DFT results

orthorhombic IrPTe in Pbca, (001) surface, 6.1-Å-thick slab
functional: hybrid DFT (HSE06)
computed E$_{gap}$: 1.53 eV

orthorhombic SrPb$_2$F$_6$ in Immm
functional: hybrid DFT (HSE06)
computed E$_{gap}$: 5.87 eV

IrSbAs, (001) film, about 9 Å thick (on the ordered crystal's own axes)
functional: HSE12
computed E$_{gap}$: 0.00 eV

monoclinic Au$_5$Zn$_2$Al$_2$ in C2/m, (001) surface, 10.4-Å-thick slab
functional: rev-vdW-DF2
computed E$_{gap}$: 0.00 eV

Ca4ZrPd5, (110) film, about 10 Å thick ({110} on the underlying cubic axes), with La for the outermost Ca
functional: hybrid DFT (HSE06)
computed E$_{gap}$: 0.00 eV

orthorhombic HgSe in Pnma
functional: rVV10
remark: doubtful: the gap is so narrow that the bands may be crossed or inverted
computed E$_{gap}$: 0.09 eV
lab value: HgSe (F-43m): band gap 0.0 eV (zero-gap material)

hexagonal Mg$_4$IrPtAl$_2$ in P$\bar{6}$m2, (11$\bar{2}$0) surface, 6.5-Å-thick slab
functional: DFT (PBEsol)
computed E$_{gap}$: 0.00 eV

Pb6SSe5 in C2/m
functional: r²SCANh
computed E$_{gap}$: 0.98 eV